We ran r2SCAN meta-GGA on an In atom (bonded to 5 O; 3.73 Å from the defect) at interstitial H (charge -1; as H on metal; nearest metals Ga at 1.5 Å, In at 3.0 Å, Ga at 3.2 Å, Ga at 3.4 Å and Ga at 3.5 Å) in a-InGaZnO₄ (low density, 4.75 g/cc) (remark: such values missed their lab check, which had only other elements; a learned potential made the glass; usually not the lowest form at this charge) and found that its quadrupole coupling C_Q of ¹¹⁵In is 243 MHz and its field-gradient asymmetry η is 0.79.